Simulation summary

Crystal  System  Method  Remark  C_Q(¹⁷O) [MHz]
amorphous InGaZnO4 generated with a cooling rate of 270 K/ps  O atom (bonded to 3 In and 1 Ga at 1.86 to 2.45 Å), undefected host, quenched structure no. 1  HSE06 on r²SCAN geometries  such values missed their lab check; a learned potential made the glass  3.43